Simulation summary

tetragonal Mg4TeSe3 (space group P4/nmm) by HSE06 -> calculated minimum direct band gap 2.09 eV
triclinic Al4Nb3O14 (space group P-1) by HSE06 -> calculated minimum direct band gap 1.99 eV
chalcopyrite Ga2AsP by HSE06 -> calculated minimum direct band gap 2.05 eV; vs measured: GaP0.5As0.5 (alloy, F-43m): smallest direct gap = 2.04 eV (polycrystal, 1e+17 carriers per cm³, 300 K, electroreflectance)
orthorhombic Ba2SiO4 (space group Pnma) by r2SCAN -> calculated minimum direct band gap 5.40 eV
cubic Al4SbAs3 (space group P-43m) by HSE06 -> calculated minimum direct band gap 1.36 eV, calculated fundamental gap including spin–orbit effects 1.21 eV
Ac4Ga2PN5 (space group C2/c) by HSE06 -> calculated minimum direct band gap 2.08 eV, calculated fundamental gap including spin–orbit effects 1.82 eV
triclinic MnSn4O4(PO4)5 (space group P1) by HSE06 -> calculated minimum direct band gap 1.71 eV, calculated fundamental gap including spin–orbit effects 1.69 eV
monoclinic BaGeSiO5 (space group P21/m) by HSE06 -> calculated minimum direct band gap 5.69 eV, mass per unit volume 4.13 g/cc, formation energy with respect to competing phases 22 meV atom⁻¹
monoclinic TiSnO4 (space group P2/c) by HSE06 -> calculated minimum direct band gap 4.58 eV
orthorhombic AgMgAlS3 (space group C2221) by HSE06 -> calculated minimum direct band gap 2.81 eV, calculated fundamental gap including spin–orbit effects 2.80 eV, mass per unit volume 3.21 g/cc, formation energy with respect to competing phases 56 meV atom⁻¹
Ag5AlS4 (space group I-4) by HSE06 -> calculated minimum direct band gap 2.22 eV
monoclinic Ba2La2Si2O9 (space group P21/c) by r2SCAN -> calculated minimum direct band gap 5.05 eV
monoclinic Bi3Ga5O12 (space group C2/c) by HSE06 -> calculated minimum direct band gap 3.31 eV
Mg3Sb2 (space group P-3m1) by HSE06 -> calculated minimum direct band gap 1.78 eV, calculated fundamental gap including spin–orbit effects 0.49 eV; vs measured: band gap = 0.82 eV (hexagonal)
orthorhombic CaTh(PO4)2 (space group Pnma) by HSE06 -> calculated minimum direct band gap 7.21 eV, mass per unit volume 4.85 g/cc, formation energy with respect to competing phases 10 meV atom⁻¹; vs measured: CaTh(PO4)2 (brabantite, monazite type, P21/c): density = 5.27 g/cm³ (calculated from cell)
rock-salt CdS by HSE06 -> calculated minimum direct band gap 2.88 eV; vs measured: CdS (P63mc): band gap = 2.4 eV (295 K)